DFT results

formula	space group	case	functional	remark	result
2H-tungsten disulfide	-	Ba dopant on a W site, substitution level 1/8	MACE-MPA-0+D3(BJ) (machine-learned potential)	-	ΔE_sub 5.15 eV
Sr4Te3	R-3m	neutral Te interstitial, 28-atom cell	AM05	-	calculated largest spacing between adjacent energy levels near the Fermi level 0.735 eV; calculated E_LUMO − E_HOMO 0.000 eV
AuPt2Sr6	P-31m, trigonal	(11-20) surface, 14.8 Å thick layer	DFT-r2SCAN	doubtful	near-Fermi-level density of states (DOS, window half-width ≈ 0.2 eV) 0.484 states/eV per atom
GaAlTl2Se4	I-42m, tetragonal	-	r²SCAN+rVV10	-	incompressibility 35 GPa